DFT results

Calculations on an O atom (of a hydroxyl; neighbours Ga at 1.92 Å (which has 5 O), Zn at 2.09 Å (4 O), Zn at 2.13 Å (4 O); H at 0.979 Å; 0.98 Å from the defect) at interstitial H (charge +1; as a hydroxyl; nearest metals Zn at 2.4 Å, Zn at 2.4 Å, Zn at 2.4 Å, Ga at 2.4 Å and In at 2.7 Å) in amorphous InGaZnO4 of low density (5.53 g/cm³) with LAK with a full core hole on r2SCAN geometries (remark: such values missed their lab check; a learned potential made the glass) yield a shift of the onset of the O K-edge absorption (relative to the same atom without the defect) of 1.79 eV and a shift of the centroid of the O K-edge absorption (relative to the same atom without the defect) of 0.77 eV.